Calculated properties

Formula, Space group, Functional, Result
tetragonal Ba2NSbSr, No. 123, r²SCAN+rVV10, Sr NQCC (absolute value) 160 MHz; frequency of the uppermost Sr NQR line 26.7 MHz; V_zz at the Sb nucleus -8.16 ×10²¹ V/m²; EFG asymmetry parameter η at the Sb site 0.00; Sb NQCC (absolute value) 107 MHz; frequency of the uppermost Sb NQR line 32.1 MHz
tetragonal Cu2Ge2Zr, No. 139, r2SCAN, Cu NQCC (absolute value) 2.14 MHz; frequency of the uppermost Cu NQR line 1.07 MHz; V_zz at the Ge nucleus 5.89 ×10²¹ V/m²; EFG asymmetry parameter η at the Ge site 0.00; Ge NQCC (absolute value) 27.9 MHz; frequency of the uppermost Ge NQR line 4.65 MHz
BaGa2Se2S2, Cccm, r²SCAN+rVV10, S NQCC (absolute value) 15.9 MHz; frequency of the uppermost S NQR line 8.18 MHz
orthorhombic ordered Ba0.5Sr0.5Ni, No. 38, r2SCAN, Sr NQCC (absolute value) 37.1 MHz; frequency of the uppermost Sr NQR line 6.15 MHz
tetragonal BaBi2O7Rb2, No. 139, r2SCAN, Ba NQCC (absolute value) 9.43 MHz; frequency of the uppermost Ba NQR line 4.71 MHz; V_zz at the Bi nucleus -28.7 ×10²¹ V/m²; EFG asymmetry parameter η at the Bi site 0.00; Bi NQCC (absolute value) 293 MHz; frequency of the uppermost Bi NQR line 48.8 MHz
tetragonal CoGe2LaRh, No. 119, r2SCAN, Co NQCC (absolute value) 6.97 MHz; frequency of the uppermost Co NQR line 1.48 MHz; V_zz at the Rh nucleus -1.38 ×10²¹ V/m²; EFG asymmetry parameter η at the Rh site 0.08; V_zz at the Ge nucleus 8.22 ×10²¹ V/m²; EFG asymmetry parameter η at the Ge site 0.41
Ca2Mn2P2N, C2/m, r2SCAN, Mn NQCC (absolute value) 38.3 MHz; frequency of the uppermost Mn NQR line 10.6 MHz; V_zz at the P nucleus -1.76 ×10²¹ V/m²; EFG asymmetry parameter η at the P site 0.47; V_zz at the N nucleus -1.27 ×10²¹ V/m²; EFG asymmetry parameter η at the N site 0.45
rhombohedral Ba2InPd6Sb, No. 166, r2SCAN, Pd NQCC (absolute value) 154 MHz; frequency of the uppermost Pd NQR line 41.4 MHz; V_zz at the In nucleus -28.9 ×10²¹ V/m²; EFG asymmetry parameter η at the In site 0.00; In NQCC (absolute value) 539 MHz; frequency of the uppermost In NQR line 89.8 MHz
rhombohedral In2Sr4Zn, No. 166, r2SCAN, In NQCC (absolute value) 6.24 MHz; frequency of the uppermost In NQR line 1.04 MHz
rhombohedral Al3Cs2F12Rb, No. 166, r2SCAN, Rb NQCC (absolute value) 3.63 MHz; frequency of the uppermost Rb NQR line 1.82 MHz; V_zz at the Al nucleus -3.25 ×10²¹ V/m²; EFG asymmetry parameter η at the Al site 0.08; Al NQCC (absolute value) 11.5 MHz; frequency of the uppermost Al NQR line 3.45 MHz
tetragonal AgGe2MgSr, No. 119, r2SCAN, Ge NQCC (absolute value) 34.7 MHz; frequency of the uppermost Ge NQR line 5.58 MHz
tetragonal InLa2NSr, No. 123, r²SCAN+rVV10, La NQCC (absolute value) 134 MHz; frequency of the uppermost La NQR line 28.7 MHz; V_zz at the In nucleus 2.73 ×10²¹ V/m²; EFG asymmetry parameter η at the In site 0.00; In NQCC (absolute value) 51.0 MHz; frequency of the uppermost In NQR line 8.51 MHz
rhombohedral Cl6KRb3V, No. 167, r²SCAN+U+rVV10, K NQCC (absolute value) 3.85 MHz; frequency of the uppermost K NQR line 1.92 MHz; V_zz at the V nucleus -0.033 ×10²¹ V/m²; EFG asymmetry parameter η at the V site 0.00; V NQCC (absolute value) 0.041 MHz; frequency of the uppermost V NQR line 0.009 MHz
tetragonal InPt9Sc2, No. 123, r2SCAN, In NQCC (absolute value) 29.4 MHz; frequency of the uppermost In NQR line 4.89 MHz
orthorhombic AlCo2Sc, No. 51, r2SCAN, Al NQCC (absolute value) 5.91 MHz; frequency of the uppermost Al NQR line 1.77 MHz
orthorhombic AlGaHf, No. 74, r2SCAN, Ga NQCC (absolute value) 12.8 MHz; frequency of the uppermost Ga NQR line 6.59 MHz; V_zz at the Al nucleus 1.23 ×10²¹ V/m²; EFG asymmetry parameter η at the Al site 0.85; Al NQCC (absolute value) 4.37 MHz; frequency of the uppermost Al NQR line 1.18 MHz
monoclinic F8In2Mg, No. 12, r2SCAN, In NQCC (absolute value) 183 MHz; frequency of the uppermost In NQR line 30.0 MHz
hexagonal ordered PtIn0.5Al0.5, No. 194, r2SCAN, Al NQCC (absolute value) 14.4 MHz; frequency of the uppermost Al NQR line 4.33 MHz
Sr6GaN5, P63/mcm, r2SCAN, Ga NQCC (absolute value) 86.5 MHz; frequency of the uppermost Ga NQR line 43.3 MHz
monoclinic H2HfO4Rb2, No. 12, r2SCAN, Hf NQCC (absolute value) 2013 MHz; frequency of the uppermost Hf NQR line 411 MHz; V_zz at the H nucleus 4.31 ×10²¹ V/m²; EFG asymmetry parameter η at the H site 0.06; H NQCC (absolute value) 0.298 MHz; frequency of the uppermost H NQR line 0.228 MHz
rhombohedral Cl6HgRb2Zr, No. 148, r²SCAN+rVV10, Zr NQCC (absolute value) 2.90 MHz; frequency of the uppermost Zr NQR line 0.871 MHz; V_zz at the Cl nucleus 5.05 ×10²¹ V/m²; EFG asymmetry parameter η at the Cl site 0.29; Cl NQCC (absolute value) 9.98 MHz; frequency of the uppermost Cl NQR line 5.06 MHz
cubic BiY4Zn, No. 216, r2SCAN, Bi NQCC (absolute value) 278 MHz; frequency of the uppermost Bi NQR line 46.3 MHz
hexagonal GeLaRh6Si3, No. 187, r2SCAN, Ge NQCC (absolute value) 11.2 MHz; frequency of the uppermost Ge NQR line 1.87 MHz; V_zz at the Si nucleus 2.86 ×10²¹ V/m²; EFG asymmetry parameter η at the Si site 0.25
rhombohedral ordered BiSb0.5As0.5, No. 160, r²SCAN+rVV10, As NQCC (absolute value) 38.5 MHz; frequency of the uppermost As NQR line 19.3 MHz
Ba2Pd6AlSn, C2/m, r2SCAN, Al NQCC (absolute value) 16.2 MHz; frequency of the uppermost Al NQR line 4.87 MHz; V_zz at the Sn nucleus -19.1 ×10²¹ V/m²; EFG asymmetry parameter η at the Sn site 0.23
rhombohedral InS2Ti, No. 166, r2SCAN, Ti NQCC (absolute value) 12.8 MHz; frequency of the uppermost Ti NQR line 2.75 MHz; V_zz at the S nucleus 2.30 ×10²¹ V/m²; EFG asymmetry parameter η at the S site 0.00; S NQCC (absolute value) 3.86 MHz; frequency of the uppermost S NQR line 1.93 MHz
orthorhombic AlCu2, No. 63, r2SCAN, Al NQCC (absolute value) 1.46 MHz; frequency of the uppermost Al NQR line 0.432 MHz
trigonal Cl6KMgRh, No. 149, r²SCAN+rVV10, Cl NQCC (absolute value) 34.4 MHz; frequency of the uppermost Cl NQR line 17.9 MHz
orthorhombic CsMnSbSe3, No. 36, r²SCAN+rVV10, Mn NQCC (absolute value) 24.0 MHz; frequency of the uppermost Mn NQR line 7.19 MHz; V_zz at the Sb nucleus -4.11 ×10²¹ V/m²; EFG asymmetry parameter η at the Sb site 0.25; Sb NQCC (absolute value) 53.9 MHz; frequency of the uppermost Sb NQR line 16.0 MHz
hexagonal Ca2IN, No. 194, r2SCAN, N NQCC (absolute value) 0.401 MHz; frequency of the uppermost N NQR line 0.301 MHz; V_zz at the I nucleus 23.3 ×10²¹ V/m²; EFG asymmetry parameter η at the I site 0.00; I NQCC (absolute value) 387 MHz; frequency of the uppermost I NQR line 116 MHz
monoclinic Mo3TiVW, No. 11, r2SCAN, V NQCC (absolute value) 0.508 MHz; frequency of the uppermost V NQR line 0.109 MHz; V_zz at the W nucleus 7.32 ×10²¹ V/m²; EFG asymmetry parameter η at the W site 0.49
orthorhombic CLaSc, No. 59, r²SCAN+rVV10, Sc NQCC (absolute value) 31.9 MHz; frequency of the uppermost Sc NQR line 6.79 MHz; V_zz at the C nucleus -0.60 ×10²¹ V/m²; EFG asymmetry parameter η at the C site 0.80